barium gallate (BaGa2O4) (space group Ama2, No. 40), neutral vacancy on the gallium sublattice (V_Ga), 42 atoms per supercell, pure elements as reference | DFT (PBEsol) | defect formation energy: 7.85 eV